Sc3AlN2 (space group P63/mmc), (10-11) surface, ending in Al (out of ScAlN) over Sc, ScN (out of ScAlN), Sc, N, AlN (out of ScAlN) and Sc by r²SCAN => vacuum work function 3.10 eV
CeFe2Al10 (space group Cmcm), (001) surface, ending in Al over Al and Fe2Al2 by r²SCAN => vacuum work function 4.19 eV